- amorphous In-Ga-Zn-O (In:Ga:Zn = 1:1:2), hydroxyl's H at interstitial H (charge -1; with two electrons trapped on metals): HSE06 on r²SCAN geometries (remark: such values missed their lab check, which had only other elements; a learned potential made the glass; most sites may ionize in a larger cell; some sites aren't minima in HSE06; most sites include a lasting rearrangement of the glass; most sites are probably less stable than at charge +1) mean abs(C_Q) for ²H over the 12 sites whose O is coordinated to 1 In + 2 Zn 0.240 MHz, size of the quadrupole coupling C_Q of ²H, mean over the 4 sites where its O is bonded to 3 Zn 0.225 MHz